Within GGA-PBEsol, the neutral v(Pd) defect in Ba8Pt3Pd2 (C2/m) (26-atom supercell) is found to have a DOS near EF (about ±0.4 eV) of 0.559 states/eV per atom.

Y5RuCu4 (P4/mmm) was studied in BEEF-vdW (remark: doubtful: it includes the strain energy of another functional's geometry), where its formation energy equals -0.3 eV/atom.